HSE06 gives the Ag_Zn–N_O center in zinc(II) oxide (Q = +1, S = 1/2, point group ~Cs) (remark: this charge is never the stable one; the ground state is unsure) a total net spin on silver atoms of -0.04 electrons, a total net spin on nitrogen atoms of 0.96 electrons, a total net spin on oxygen atoms of 0.27 electrons and a total net spin on zinc atoms of -0.19 electrons.
HSE06 gives the point defect Ag_Hf in monoclinic hafnium dioxide (P2₁/c) (charge state -2, total spin 1/2, approximate point group C1) a total net spin on silver atoms of 0.53 electrons, a total net spin on hafnium atoms of 0.01 electrons and a total net spin on oxygen atoms of 0.46 electrons.